Simulation summary

[HSE06 ΔSCF on r2SCAN+rVV10 geometries] bare β-Si3N4(0001), Pt atom (in C8H12Pt; bonded to 3 C, and to N of the surface) of reacted Pt(MeCp)Me3 (split into C9H15Pt (on N and Si) and H (on N)), coverage 0.67 per nm² (remark: not checked against measurements; the surface is metastable, as it has a lower form; other products may be lower; less sure for a transition metal in a compound): core-level Pt 4f7/2 binding-energy shift (relative to Pt bonded to 8 C in gaseous Pt(MeCp)Me3) = -0.07 eV